Simulation summary

bilayer of GaSe-type GaInSe2 (Se-Ga-In-Se from the bottom) on GaSe-type GaInSe2 (Se-In-Ga-Se from the bottom) in AbbA BaaB stacking, site letters run upward through the stack, cations lowercase and anions uppercase; r2SCAN+rVV10 (remark: not checked against measurements; rough, as the fitted sliding curve is poor); ω$_{shear}$ (rigid layers): 12.4 cm^-1